With DFT-r2SCAN, we obtain for Ga₂Cu₃Dy [P6/mmm] an enthalpy of formation of -0.35 eV/atom.
With r2SCAN+rVV10, we obtain for Bi₅HgNa₆ [Cmmm] an enthalpy of formation of -0.36 eV/atom.
Calculations on Al₃Ca₃N₅ [P1̄] with DFT-r2SCAN yield an enthalpy of formation of -1.40 eV/atom.
Calculations on δ′-LiAl3 [Pm-3m] with DFT-r2SCAN yield an enthalpy of formation of -0.08 eV/atom.
With DFT-r2SCAN, we obtain for MoNb₂B₂ [P4/mbm] an enthalpy of formation of -0.72 eV/atom.
Calculations on BiIn₂Se [P4/mmm] with r2SCAN+rVV10 yield an enthalpy of formation of -0.28 eV/atom.
Calculations on V₂SrO₆ [Pnma] with DFT-r2SCAN yield an enthalpy of formation of -2.82 eV/atom.
Calculations on Sr5Si2P [I4/mcm] with r2SCAN+rVV10 yield an enthalpy of formation of -0.71 eV/atom.
With r2SCANh, we obtain for Sn₇Be₈GeAs₁₆ [I4̄] an enthalpy of formation of -0.26 eV/atom.
With DFT-r2SCAN, we obtain for pyrochlore Sc₂Mn₂O₇ an enthalpy of formation of -2.88 eV/atom.
With r2SCAN+rVV10, we obtain for Hf₅K₄O₁₂ [P3̄m1] an enthalpy of formation of -3.29 eV/atom.
Calculations on W₂BiAgO₈ [C2/m] with DFT-r2SCAN yield an enthalpy of formation of -1.89 eV/atom.